Within DFT (PBEsol), NaCoZr2H11 (C2/m) is found to have a density of states within about 0.4 eV of the Fermi level of 0.159 states/eV per atom. Mn (Fmmm) (at 15 GPa) was studied in DFT (PBE), where its density of states within about 0.4 eV of the Fermi level equals 1.693 states/eV per atom and its largest spin moment on one atom equals 1.086 μB. When Mn (α, I-43m) at ambient pressure is measured, the ordered moment is 0.5 μB (for Mn, neutron diffraction). Within r2SCAN meta-GGA, Pt2SeTe3 (P1, No. 1) is found to have a density of states within about 0.4 eV of the Fermi level of 0.306 states/eV per atom. orthorhombic LaFeO3 (Pnma) was studied in DFT (PBE) (remark: not the ground state), where its density of states within about 0.4 eV of the Fermi level equals 0.550 states/eV per atom, its spin polarisation near the Fermi level equals -55.91 % and its largest spin moment on one atom equals 2.905 μB. Experimentally, it has an ordered moment of 4.6 μB (for Fe). Pt3NiGe2Si2 (Pm, No. 6) (uniaxially strained by +1.2% along [001]) was studied in revPBE, where its density of states within about 0.4 eV of the Fermi level equals 0.319 states/eV per atom, its energy relative to the unstrained cell equals 0.923 meV/atom and its uniaxial stress, positive in tension equals 1.474 GPa. Within AM05, FeZn13 (C2/m, No. 12) ((001)-plane biaxial strain: +0.5%) is found to have a density of states within about 0.4 eV of the Fermi level of 0.280 states/eV per atom. Within optB88-vdW, alpha-PdCl2 (Pnnm, No. 58) (constrained to the CrCl2 lattice) (remark: doubtful) is found to have a density of states within about 0.4 eV of the Fermi level of 0.438 states/eV per atom. Hf2WVO8 (C2/m, No. 12) ((001)-plane biaxial strain: -1%) was studied in DFT (PBE), where its density of states within about 0.4 eV of the Fermi level equals 0.437 states/eV per atom, its spin polarisation near the Fermi level equals 65.60 %, its largest spin moment on one atom equals 2.082 μB, its energy relative to the unstrained cell equals 2.084 meV/atom and its mean in-plane stress, positive in tension equals -2.639 GPa. Within DFT (PBE), Co8Si3Ge (Pm, No. 6) (spin-paired calculation) is found to have a density of states within about 0.4 eV of the Fermi level of 1.017 states/eV per atom. Within DFT (PBEsol), MnFe2Ni9 (Cmmm) (-1.5% biaxial strain in the (100) plane) is found to have a density of states within about 0.4 eV of the Fermi level of 0.832 states/eV per atom, a spin polarisation near the Fermi level of -32.13 %, a largest spin moment on one atom of 3.191 μB, an energy relative to the unstrained cell of 6.499 meV/atom and a mean in-plane stress, positive in tension of -6.649 GPa. Pb2Ge3Si7 (Cm, No. 8) was studied in DFT (PBEsol), where its density of states within about 0.4 eV of the Fermi level equals 0.239 states/eV per atom. Within LDA (VWN), YSc2N3 (P-3m1) (+1% biaxial strain in the (0001) plane) is found to have a density of states within about 0.4 eV of the Fermi level of 0.042 states/eV per atom.